First-principles data

With PBEsol, we obtain for alpha-Zr in P63/mmc a calculated density of 6.770 g/cm³, an average nearest-neighbor distance of 3.148 Å, a lattice constant a of 3.178 Å, a unit cell dimension c of 5.116 Å and a shortest interatomic distance involving Zr of 3.148 Å. Experiment gives it a density of 6.5 g/cm³ (α, hcp, 298 K) and a = 3.23, c = 5.133 Å (hcp, 298 K). Calculations on CdNiO2 in P3m1, No. 156 with MACE-MPA-0 (machine-learned potential) (remark: doubtful: it relaxed to a cell whose proportions differ from the given one's by over 8%) yield a Voigt–Reuss–Hill shear modulus of 17.56 GPa, a Young's modulus E in the Hill approximation of 49.65 GPa, an elastic tensor component C11 of 123.6 GPa, an elastic tensor component C12 of 77.59 GPa, an elastic tensor component C13 of 84.86 GPa and an elastic tensor component C33 of 125.1 GPa. Calculations on La2Ru6InSi3 in Pmm2 with MACE-MPA-0 (machine-learned potential) (remark: doubtful: it relaxed to a cell whose proportions differ from the given one's by over 8%) yield a ΔHf of -0.45 eV per atom. With PET-MAD-S 1.6 (machine-learned potential), we obtain for InAl5P3As3 in Cm, No. 8 a lowest zone-centre optic mode frequency (negative when imaginary) of 52.24 cm⁻¹. Calculations on GeBiGaTe4 in P2 with PET-OMAD-S (machine-learned potential) yield a lowest zone-centre optic mode frequency (negative when imaginary) of 16.05 cm⁻¹. With LDA (VWN), we obtain for ordered Hf0.2Zr0.8O2 in I4/m, No. 87 (biaxial ε∥ = +0.5%, (100) plane) a calculated smallest direct gap of 3.478 eV. Calculations on InGa3Se3S in P3m1 (at 4.5 GPa) with r2SCAN+D3(BJ) yield a lattice constant a of 3.686 Å, a unit cell dimension c of 15.24 Å, a calculated density of 5.492 g/cm³, an average nearest-neighbor distance of 2.429 Å, a d_min(In–first shell) of 2.560 Å and a distance from indium to the furthest atom in its first coordination sphere of 2.563 Å. With PBE, we obtain for Li2Ag in P6/mmm, No. 191 an electronic DOS in a window of about ±0.2 eV centered on the Fermi energy of 0.343 states/eV per atom, an average vF of 7.946 10⁵ m/s, a Voigt–Reuss–Hill shear modulus of 13.50 GPa, a Young's modulus E in the Hill approximation of 35.78 GPa, an elastic tensor component C11 of 50.04 GPa and an elastic tensor component C12 of 24.72 GPa. Calculations on PbSi2Ge3 in P3m1, No. 156 (biaxial ε∥ = +2.25%, (0001) plane) with LAK yield an atomic volume of 26.7 Å³ per atom. With r2SCAN, we obtain for PbHfH6 in R-3m a ΔHf of 0.10 eV per atom. With r2SCAN, we obtain for ZrTa5C6 in C2/m an atomic volume of 11.4 Å³ per atom. Calculations on a 2D form of HfPtSSe3 (+1% equibiaxial in-plane strain) with HSE06@PBE yield a calculated band-gap energy of 1.29 eV. Calculations on Co2OS in R-3m (no spin) with r2SCAN (remark: doubtful) yield an electronic DOS in a window of about ±0.4 eV centered on the Fermi energy of 0.785 states/eV per atom. With PBEsol, we obtain for Cd2AsCl in P3m1, No. 156 an elastic tensor component C44 of 6.76 GPa, a Voigt-Reuss-Hill Poisson ratio ν_VRH of 0.400, a longitudinal sound velocity vl (polycrystalline) of 2.807 km s⁻¹, an aggregate shear-wave velocity VS of 1.148 km s⁻¹ and a Debye temperature derived from elastic moduli of 126.7 K. Calculations on Cs2NaLaCl6 in P4/mmm, No. 123 (P = 4 GPa) with PBEsol (remark: doubtful) yield a hole effective mass mh* harmonically averaged over directions of 3.626 mₑ. Calculations on wurtzite AlP with WC yield an atomic volume of 20.5 Å³ per atom.